{"formula": "Zr2GeSi3N8", "sg": "R-3m", "xc": "DFT (PBEsol)", "ρ [g/cm^3]": 5.215, "⟨dNN⟩ [Å]": 1.949, "a-axis length [Å]": 5.845, "lattice parameter c [Å]": 14.57, "average distance between Ge and its 4 nearest neighbours [Å]": 2.016, "average distance between Zr and its 4 nearest neighbours [Å]": 2.034}
{"formula": "cubic AlB₃P₄", "sg": "P4̄3m, No. 215", "xc": "DFT (PBEsol)", "ρ [g/cm^3]": 2.780, "⟨dNN⟩ [Å]": 2.050, "a-axis length [Å]": 4.784, "average distance between B and its 4 nearest neighbours [Å]": 2.025}
{"formula": "monoclinic ordered AgAl₀.₇₅In₀.₂₅Te₂", "sg": "C2, No. 5", "xc": "DFT (r2SCAN)", "ρ [g/cm^3]": 5.430, "⟨dNN⟩ [Å]": 2.684, "a-axis length [Å]": 9.064, "unit-cell parameter b [Å]": 12.27, "lattice parameter c [Å]": 9.064, "β (conventional cell) [°]": 90.00}
{"formula": "GaBAs2", "sg": "Pmn21", "xc": "DFT (PBE)", "ρ [g/cm^3]": 5.188, "⟨dNN⟩ [Å]": 2.180, "a-axis length [Å]": 3.705, "unit-cell parameter b [Å]": 7.548, "lattice parameter c [Å]": 5.274, "average distance between B and its 4 nearest neighbours [Å]": 2.150}